DFT results

BaPdO3 [P63mc, No. 186] (uniaxial strain ε = -1.2% along [11-20]) was studied in B3PW91, where its computed Eg equals 3.56 eV.
B1 indium nitride (uniaxial strain ε = +1.5% along [110]) was studied in DFT-r2SCAN, where its computed Eg equals 0.33 eV. When unstrained InN (phase not stated) is measured, the band gap is 0.7 eV (typical value).